First-principles data

KSi<sub>2</sub>N<sub>3</sub> [No. 36] by r²SCAN + spin-orbit coupling -> spin splitting ΔE<sub>VB</sub> 0.00 meV, conduction-band spin splitting 13 meV
K<sub>2</sub>AgNbS<sub>4</sub> [No. 70] by r²SCAN + spin-orbit coupling -> spin splitting ΔE<sub>VB</sub> 0.00 meV, spin-splitting coefficient α<sub>VB</sub> 0.00 eV Å, conduction-band spin splitting 0.00 meV, conduction band spin splitting parameter α<sub>c</sub> 0.00 eV Å
KGa(CO<sub>3</sub>)<sub>2</sub> [No. 148] by r²SCAN + spin-orbit coupling -> spin splitting ΔE<sub>VB</sub> 0.00 meV, spin-splitting coefficient α<sub>VB</sub> 0.00 eV Å, conduction-band spin splitting 0.00 meV, conduction band spin splitting parameter α<sub>c</sub> 0.00 eV Å
In2O3 [P63/mmc] by r²SCAN + spin-orbit coupling -> spin splitting ΔE<sub>VB</sub> 0.00 meV, spin-splitting coefficient α<sub>VB</sub> 0.00 eV Å, conduction-band spin splitting 0.00 meV, conduction band spin splitting parameter α<sub>c</sub> 0.00 eV Å
Li<sub>3</sub>TaO<sub>4</sub> [No. 12] by r²SCAN + spin-orbit coupling -> spin splitting ΔE<sub>VB</sub> 0.00 meV, spin-splitting coefficient α<sub>VB</sub> 0.00 eV Å, conduction-band spin splitting 0.00 meV, conduction band spin splitting parameter α<sub>c</sub> 0.00 eV Å
tetradymite-type Sb<sub>2</sub>Te<sub>2</sub>Se by r²SCAN + spin-orbit coupling -> spin splitting ΔE<sub>VB</sub> 0.00 meV, spin-splitting coefficient α<sub>VB</sub> 0.00 eV Å, conduction-band spin splitting 0.00 meV, conduction band spin splitting parameter α<sub>c</sub> 0.00 eV Å
Cs2LiNbSe4 [Fddd] by r²SCAN + spin-orbit coupling -> spin splitting ΔE<sub>VB</sub> 0.00 meV, spin-splitting coefficient α<sub>VB</sub> 0.00 eV Å, conduction-band spin splitting 0.00 meV, conduction band spin splitting parameter α<sub>c</sub> 0.00 eV Å
Ba6Mg7H26 [Immm] by r²SCAN + spin-orbit coupling -> spin splitting ΔE<sub>VB</sub> 0.00 meV, spin-splitting coefficient α<sub>VB</sub> 0.00 eV Å, conduction-band spin splitting 0.00 meV, conduction band spin splitting parameter α<sub>c</sub> 0.00 eV Å
Zn<sub>3</sub>Sb<sub>4</sub>O<sub>6</sub>F<sub>6</sub> [No. 217] by r²SCAN + spin-orbit coupling -> spin splitting ΔE<sub>VB</sub> 0.00 meV, conduction-band spin splitting 3 meV
GaPBr [No. 166] by r²SCAN + spin-orbit coupling -> spin splitting ΔE<sub>VB</sub> 0.00 meV, spin-splitting coefficient α<sub>VB</sub> 0.00 eV Å, conduction-band spin splitting 0.00 meV, conduction band spin splitting parameter α<sub>c</sub> 0.00 eV Å
Sr<sub>2</sub>CuO<sub>2</sub>Br [No. 166] by r²SCAN + spin-orbit coupling -> spin splitting ΔE<sub>VB</sub> 0.00 meV, spin-splitting coefficient α<sub>VB</sub> 0.00 eV Å, conduction-band spin splitting 0.00 meV, conduction band spin splitting parameter α<sub>c</sub> 0.00 eV Å
LaAt3 [Cmcm] by r²SCAN + spin-orbit coupling -> spin splitting ΔE<sub>VB</sub> 0.00 meV, spin-splitting coefficient α<sub>VB</sub> 0.00 eV Å, conduction-band spin splitting 0.00 meV, conduction band spin splitting parameter α<sub>c</sub> 0.00 eV Å
Tl<sub>2</sub>ZrF<sub>6</sub> [No. 136] by r²SCAN + spin-orbit coupling -> spin splitting ΔE<sub>VB</sub> 0.00 meV, spin-splitting coefficient α<sub>VB</sub> 0.00 eV Å, conduction-band spin splitting 0.00 meV, conduction band spin splitting parameter α<sub>c</sub> 0.00 eV Å
Na<sub>2</sub>InSn<sub>2</sub>Cl<sub>7</sub> [No. 44] by r²SCAN + spin-orbit coupling -> spin splitting ΔE<sub>VB</sub> 9 meV, spin-splitting coefficient α<sub>VB</sub> 0.38 eV Å, conduction-band spin splitting 55 meV
Sr<sub>2</sub>CdBiAs [No. 36] by r²SCAN + spin-orbit coupling -> spin splitting ΔE<sub>VB</sub> 53 meV, spin-splitting coefficient α<sub>VB</sub> 2.0 eV Å, conduction-band spin splitting 44 meV, conduction band spin splitting parameter α<sub>c</sub> 1.7 eV Å
CsRb<sub>2</sub>Ga<sub>9</sub> [No. 119] by r²SCAN + spin-orbit coupling -> spin splitting ΔE<sub>VB</sub> 25 meV, conduction-band spin splitting 0.00 meV, conduction band spin splitting parameter α<sub>c</sub> 0.16 eV Å